{"formula": "beta-Si₃N₄", "case": "Ca interstitial defect, at the global minimum of its migration energy profile", "xc": "PBEsol", "remark": "not checked against measurements", "lowest principal value of the elastic dipole tensor for q = +2, EF = E_VBM (positive = expansive) [eV]": -2.7, "intermediate principal value of the elastic dipole tensor (positive = expansive) for charge state +2, Fermi level at the VBM [eV]": 10.4, "largest elastic dipole eigenvalue at charge +2, Fermi energy at the valence-band maximum (positive if the lattice expands) [eV]": 10.4}